Al4GaN8Sc3 (space group R-3m) by PBEsol (remark: doubtful: it includes the strain energy of another functional's geometry) → heat of formation -1.47 eV/atom
CHfNNb (space group P4/mmm) by PBE → heat of formation -1.13 eV/atom
AlMoRu2 (space group Fm-3m) by PBE (remark: doubtful: it includes the strain energy of another functional's geometry) → heat of formation -0.29 eV/atom
ordered Si0.5Ge0.5 (space group R-3m) by PBEsol → heat of formation 0.02 eV/atom